Crystal & Case & Theory & Remark & Result \\
\hline
low-cristobalite SiO$_{2}$(101) with 4.9 single silanol groups per square nanometre & reaction O-H* + MoOCl4 → O-MoCl4(OH)* (addition across a double bond), 1.63 nm² surface cell & transition-state theory on RPBE//r2SCAN+rVV10 & not checked against measurements; a higher saddle may lie on the way & log10 of the reaction rate per free site in s⁻¹ from the gas at 1 Torr and 100 °C -21.2; log10 of the reaction rate per free site in s⁻¹ from the gas at 1 Torr and 200 °C -16.7; log10 of the reaction rate per free site in s⁻¹ from the gas at 1 Torr and 300 °C -13.8; log10 of the reaction rate per free site in s⁻¹ from the gas at 1 Torr and 400 °C -11.7 \\
Si(110):H (1 H per top Si) & etch step (*Si)(*SiH)2Si(OH) + H2O(g) → (*Si)(*SiH)Si(OH)2 + *SiH2 (H2O breaking the Si-Si chain bond), 1.25 nm² surface cell & transition-state theory on HSE06-D3(BJ)//r2SCAN+rVV10 & r2SCAN+rVV10 missed its lab check on barriers & log10 of the reaction rate per free site in s⁻¹ from the gas phase at 1 Torr and 25 °C -30.3; log10 of the reaction rate per free site in s⁻¹ from the gas phase at 1 Torr and 250 °C -16.4; log10 of the reaction rate per free site in s⁻¹ from the gas phase at 1 Torr and 600 °C -8.9; common logarithm of the rate coefficient in s⁻¹ for crossing the barrier from the adsorbed state at 25 °C -25.9; common logarithm of the rate coefficient in s⁻¹ for crossing the barrier from the adsorbed state at 250 °C -10.1; common logarithm of the rate coefficient in s⁻¹ for crossing the barrier from the adsorbed state at 600 °C -1.6 \\
clean Si$_{0.5}$Ge$_{0.5}$(001)-(2×1) surface, pseudomorphically strained to Si (−2.0% strain) & reaction AsH3(g) → AsH2* + H* (dissociative adsorption) at the two atoms of one dimer (bare Si and bare Si), 2.36 nm² surface cell & transition-state theory on rev-vdW-DF2//r2SCAN+rVV10 & r2SCAN+rVV10 missed its lab check on barriers; one random arrangement of the alloy & log10 of the reaction rate per free site in s⁻¹ from the gas at 1 Torr and 400 °C 3.2; log10 of the reaction rate per free site in s⁻¹ from the gas at 1 Torr and 600 °C 3.1; log10 of the reaction rate per free site in s⁻¹ from the gas at 1 Torr and 800 °C 3.0; log10 of the reaction rate per free site in s⁻¹ from the gas at 1 Torr and 1000 °C 3.0; log10 of the rate coefficient in s⁻¹ for crossing the barrier out of the adsorbed state at 400 °C 7.5; log10 of the rate coefficient in s⁻¹ for crossing the barrier out of the adsorbed state at 600 °C 8.7 \\
β-Si3N4(0001) with 6.0 NH2 and 6.0 NH per nm² & etch step (*N)2(*NH)Si(OCH3) + HF(g) → (*N)2(*NH)SiF + CH3OH(g) (HF replacing OCH3), 1.50 nm² cell & transition-state theory on HSE06-D3(BJ)//r2SCAN+rVV10 with a CCSD(T) cluster correction & r2SCAN+rVV10 missed its lab check on barriers & log10 of the reaction rate per free site in s⁻¹ from the gas phase at 1 Torr and 25 °C -23.4; log10 of the reaction rate per free site in s⁻¹ from the gas phase at 1 Torr and 250 °C -12.3; log10 of the reaction rate per free site in s⁻¹ from the gas phase at 1 Torr and 600 °C -6.4; common logarithm of the rate coefficient in s⁻¹ for crossing the barrier from the adsorbed state at 25 °C -22.6; common logarithm of the rate coefficient in s⁻¹ for crossing the barrier from the adsorbed state at 250 °C -7.5; common logarithm of the rate coefficient in s⁻¹ for crossing the barrier from the adsorbed state at 600 °C 0.5 \\
hydrogen-terminated Ge(110) surface & reaction Si3H8(g) + H* → Si2H5* + SiH4(g) (exchange with a surface group; the molecule's Si atom gives one of its own H atoms to the leaving group, and takes the surface's) at a surface Ge atom, 1.36 nm² surface cell & transition-state theory on ωB97M-V//r2SCAN+rVV10 with a CCSD(T) cluster correction & not checked against measurements & log10 of the reaction rate per free site in s⁻¹ from the gas at 1 Torr and 300 °C -11.5; log10 of the reaction rate per free site in s⁻¹ from the gas at 1 Torr and 400 °C -9.6; log10 of the reaction rate per free site in s⁻¹ from the gas at 1 Torr and 500 °C -8.2; log10 of the rate coefficient in s⁻¹ for crossing the barrier out of the adsorbed state at 300 °C -3.7; log10 of the rate coefficient in s⁻¹ for crossing the barrier out of the adsorbed state at 400 °C -1.4; log10 of the rate coefficient in s⁻¹ for crossing the barrier out of the adsorbed state at 500 °C 0.4 \\
GaN(0001):H & reaction AlCl3(g) + H* → AlCl2* + HCl(g) (exchange with a surface group; the molecule's Cl atom bonds to the surface group's H atom, and the rest of the molecule stays on the surface) at a surface Ga atom, three out of four top-layer atoms carry H, 1.05 nm² simulation cell & transition-state theory on ωB97M-V//r2SCAN+rVV10 & not checked against measurements; the products lie above the transition state & log10 of the reaction rate per free site in s⁻¹ from the gas at 1 Torr and 700 °C 2.9; log10 of the reaction rate per free site in s⁻¹ from the gas at 1 Torr and 900 °C 2.6; log10 of the reaction rate per free site in s⁻¹ from the gas at 1 Torr and 1100 °C 2.4; log10[k(700 °C)/s⁻¹], starting from an intermediate 5.1; log10[k(900 °C)/s⁻¹], starting from an intermediate 6.4; log10[k(1100 °C)/s⁻¹], starting from an intermediate 7.4 \\